Calculated properties

## potassium barium arsenide KBaAs in F4̄3m, #216
r2SCAN results
calculated E_g: 1.31 eV

## LaPt₂Al intermetallic in R3̄m, #166
PET-OMAD-S (machine-learned potential) results
G_Hill: 19.37 GPa
Young's modulus (Voigt–Reuss–Hill average): 54.52 GPa
stiffness matrix element C11: 152.1 GPa
stiffness matrix element C12: 80.59 GPa
stiffness matrix element C13: 86.11 GPa
stiffness matrix element C33: 98.73 GPa

## AuCu4In2Sn in Pmm2
r²SCAN+SOC results
mean density of states in a window of roughly ±0.4 eV centred on E_F: 0.355 states/eV per atom

## zinc aluminum bismuth oxide Zn₂AlBiO₆ in R3, #146
PBEsol results
remark: doubtful
average high-frequency dielectric constant: 5.770
static refractive index n(0) averaged over directions: 2.402